Simulation summary

TiMo3S5Se3 (Cm), neutral point defect V_S (site 4 of 5), 24-atom simulation cell, with respect to the elemental phases | rVV10 | formation energy: 3.3 eV
Y2Sc4O9 (Cm), neutral point defect O_i, 30-atom simulation cell, with respect to the elemental phases | GGA-PBEsol | formation energy: 1.0 eV
CaInN (P4/nmm), neutral point defect V_N, 24-atom simulation cell, with respect to the elemental phases | GGA-PBEsol | formation energy: 0.4 eV
Hf2RuZn (P4/mmm), neutral Ru vacancy, 32-atom cell, from the pure elements | r²SCAN | formation energy: 2.4 eV
WTiMo2S8 (Imm2), neutral point defect S_Mo, 24-atom simulation cell, with respect to the elemental phases | vdW-DF2 (remark: doubtful: it includes the strain energy of another functional's geometry) | formation energy: 6.0 eV
InGa6AlP8 (P1), neutral point defect V_P (site 4 of 8), 32-atom simulation cell, with respect to the elemental phases | LDA (remark: doubtful: it includes the strain energy of another functional's geometry) | formation energy: 2.5 eV
Sc2In3GaN6 (Pm), neutral point defect V_Sc (site 1 of 2), 24-atom simulation cell, with respect to the elemental phases | r²SCAN | formation energy: 9.6 eV
Cd2Zn4S3Te3 (P3m1), neutral S vacancy (next to 4 Zn), 48-atom cell, from the pure elements | GGA-PBEsol | formation energy: 3.2 eV
Sr3GeSe4 (Pmn21), neutral point defect O_i, 32-atom simulation cell, with respect to the elemental phases | TM (remark: doubtful: it includes the strain energy of another functional's geometry) | formation energy: -1.6 eV
Nb2Cu3Al (P63/mmc), neutral point defect V_Cu, 36-atom simulation cell, with respect to the elemental phases | HSE (remark: doubtful: it includes the strain energy of another functional's geometry) | formation energy: 1.7 eV
InGa3As2Sb2 (Cmm2), neutral point defect In_Ga (site 2 of 2), 32-atom simulation cell, with respect to the elemental phases | HSE (remark: doubtful: it includes the strain energy of another functional's geometry) | formation energy: 0.2 eV
Sc10Sn3Sb3 (P-62m), neutral point defect Sc_Sn, 32-atom simulation cell, with respect to the elemental phases | r²SCAN-L (remark: doubtful: it includes the strain energy of another functional's geometry) | formation energy: 2.9 eV
AgCuIn4 (Fmmm), neutral point defect V_Cu, 24-atom simulation cell, with respect to the elemental phases | r²SCAN | formation energy: 0.4 eV
CrMnNi6 (P4/mmm), neutral point defect V_Ni (next to 4 Cr and 8 Ni), 32-atom simulation cell, with respect to the elemental phases | MACE-MPA-0 (machine-learned potential) | formation energy: 1.9 eV
Hg2Zn5Te7 (I-4m2), neutral point defect V_Zn (site 1 of 3), 28-atom simulation cell, with respect to the elemental phases | PET-MAD-S 1.6 (machine-learned potential) | formation energy: 2.4 eV
TaNb2Ir (P42/mmc), neutral point defect N_i, 32-atom simulation cell, with respect to the elemental phases | HSE (remark: doubtful: it includes the strain energy of another functional's geometry) | formation energy: 0.6 eV
Pt9NiSi5 (I-4m2), neutral point defect H_i, 30-atom simulation cell, with respect to the elemental phases | vdW-DF2 (remark: doubtful: it includes the strain energy of another functional's geometry) | formation energy: 2.1 eV
MgZrNb2O8 (P2), neutral Nb vacancy (site 2 of 2), 48-atom cell, from the pure elements | vdW-DF-C09 (remark: doubtful: it includes the strain energy of another functional's geometry) | formation energy: 17.8 eV
Cs2CaCd2Te4 (C2/m), neutral Cd interstitial, 36-atom cell, from the pure elements | LDA (remark: doubtful: it includes the strain energy of another functional's geometry) | formation energy: 1.0 eV
Na2ScAgCl6 (R3), neutral point defect V_Cl (site 1 of 2), 30-atom simulation cell, with respect to the elemental phases | PET-OMat-S+D3(BJ) (machine-learned potential) | formation energy: 3.9 eV
Rb2Ag2ZrSe2Te2 (C2), neutral point defect Se_Ag (site 2 of 2), 36-atom simulation cell, with respect to the elemental phases | rVV10 (remark: doubtful: it includes the strain energy of another functional's geometry) | formation energy: 1.2 eV
cadmium iron oxide (CdFe2O4) (I41/amd), neutral point defect V_O, 28-atom simulation cell, with respect to the elemental phases | HSE (remark: doubtful: it includes the strain energy of another functional's geometry) | formation energy: 3.7 eV
Sc4PSe2S (P2/m), neutral point defect Se_P, 32-atom simulation cell, with respect to the elemental phases | HSE (remark: doubtful: it includes the strain energy of another functional's geometry) | formation energy: 0.4 eV
Ga3Al2PAs4 (P1), neutral point defect Al_As (site 4 of 4), 30-atom simulation cell, with respect to the elemental phases | HSE (remark: doubtful: it includes the strain energy of another functional's geometry) | formation energy: 3.4 eV
Sc4PAsSb2 (P2/m), neutral point defect As_i, 32-atom simulation cell, with respect to the elemental phases | HSE (remark: doubtful: it includes the strain energy of another functional's geometry) | formation energy: 2.5 eV
LiTcF6 (Fm-3m), neutral point defect V_Li, 32-atom simulation cell, with respect to the elemental phases | r²SCAN-L | formation energy: 4.6 eV
Pb2HfNbO6 (I4mm), neutral point defect V_O (site 2 of 3), 30-atom simulation cell, with respect to the elemental phases | r²SCAN | formation energy: 5.0 eV
Sr2AlGeAs (P-1), neutral point defect Ge_Al, 30-atom simulation cell, with respect to the elemental phases | r²SCAN+D3(BJ)-ATM (remark: doubtful: it includes the strain energy of another functional's geometry) | formation energy: 0.6 eV
Sr2AlNbO6 (I4/m), neutral O interstitial, 40-atom cell, from the pure elements | LDA (remark: doubtful: it includes the strain energy of another functional's geometry) | formation energy: 1.1 eV
VZn2Ga (P4/mmm), neutral point defect Zn_V, 32-atom simulation cell, with respect to the elemental phases | GGA-PBEsol | formation energy: 1.7 eV
NbW5Mo2 (I4/mmm), neutral point defect V_W (next to 8 W), 32-atom simulation cell, with respect to the elemental phases | LDA (remark: doubtful: it includes the strain energy of another functional's geometry) | formation energy: 4.5 eV
Al4Ti3C6 (R-3m), neutral Ti vacancy (site 1 of 2), 52-atom cell, from the pure elements | PET-OMAD-S (machine-learned potential) | formation energy: 8.6 eV